Simulation summary

r2SCAN+rVV10 gives Pb2TiO4 (P4/nmm, #129) a calculated E_gap of 0.0 eV. r2SCAN predicts that Cs2Hg2S3 (Amm2, #38) has a shear modulus of 5 GPa and an E of 13 GPa.